GaAlAsN (Cm) was studied in revPBE+D3(BJ) (remark: doubtful: it includes the strain energy of another functional's geometry), where its ΔH_mix relative to GaAlN2 (P3m1) and GaAlAs2 (P3m1) equals 144.8 meV/atom.